We ran HISS on Hf5S3Se5Te2 (space group P3m1) (+4.5% biaxial strain in the (0001) plane, other dimensions held) and found that its computed lowest direct bandgap is 1.351 eV.

Measurements on GaAs0.6Sb0.4 (alloy, F-43m) find a band gap of 0.95 eV (298 K, E0 transition; flash-evaporated films and bulk samples, optical measurement). When Ga5As3Sb2 (space group Imm2) is calculated with hybrid DFT (HSE06), the computed lowest direct bandgap is 0.705 eV.

We ran WC on LaInF6 (space group Fm-3m) and found that its computed lowest direct bandgap is 6.201 eV.

When CuCdGaS3 (space group Cm) (+3% biaxial strain in the (001) plane, other dimensions held) is calculated with hybrid DFT (HSE06), the computed lowest direct bandgap is 1.237 eV, the energy difference ΔE with respect to the unstrained lattice is 16.98 meV/atom and the half-trace of the in-plane stress tensor (compression negative) is 4.037 GPa.